r²SCAN run on tetragonal CsRbCl2F8 in I-4, No. 82 finished: electron effective mass in the ab plane = 1.5 m₀
r²SCAN run on triclinic Sr6La4Zn3Ru2O20 in P1, No. 1 finished: average Bader volume of Sr = 16.6 Å^3, average Bader volume of La = 18.4 Å^3, average Bader volume of Zn = 8.0 Å^3, average Bader volume of Ru = 9.4 Å^3, average Bader volume of O = 13.5 Å^3
r²SCAN run on tetragonal PaRuPt2 in P4/mmm, No. 123 finished: E_f = -0.9 eV/atom
r²SCAN run on orthorhombic RhCuB in Fdd2, No. 43 finished: N(EF) = 0.23 per eV per atom